With PBEsol, we obtain for calcium zinc oxide (Ca3ZnO4) in Pm-3m, #221 (remark: doubtful) an orientationally averaged effective hole mass (harmonic average) of 1.056 m_0.